Computed values

Task: estimate the B2GP-PLYP-D3(BJ)//ωB97X-D3(BJ) result for the polar dissociation of an isolated FeCl₂(CO) molecule to FeCl₂⁻ and CO⁺ by electron impact (remark: not checked against measurements; spin-contaminated).
Answer: thermochemical threshold energy at 0 K 12.61 eV

Q: What does ωB97M-V//ωB97X-D3(BJ) give for the gas-phase dissociative electron attachment e⁻ + RuI(CO) → RuI⁻ + CO (remark: not checked against measurements; a ground state's spin is unsure)?
A: The thermochemical threshold energy at 0 K is 0.11 eV.

Q: What does PBE0-D3(BJ)//ωB97X-D3(BJ) give for the gas-phase dissociative ionization e⁻ + InMe2(SiCl3) → InMe2⁺ + SiCl3 + 2 e⁻ (remark: not checked against measurements)?
A: The thermochemical threshold energy at 0 K is 8.54 eV.

Task: estimate the B2GP-PLYP-D3(BJ)//ωB97X-D3(BJ) result for the gas-phase dissociative ionization e⁻ + SiF2(NH3) → SiF(NH3) + F⁺ + 2 e⁻ (remark: not checked against measurements).
Answer: thermochemical threshold energy at 0 K 23.80 eV